Simulation summary

amorphous InGaZnO4 (cooled at 270 K/ps), Ga atom (bonded to 4 O; 2.34 Å from the defect) at interstitial H (charge +1; as a hydroxyl; nearest metals Ga at 2.3 Å, In at 2.5 Å, Ga at 2.5 Å, Zn at 2.6 Å and Ga at 2.7 Å) by LAK on r2SCAN geometries (remark: such values missed their lab check; a learned potential made the glass) -> C_Q(⁷¹Ga) 15.9 MHz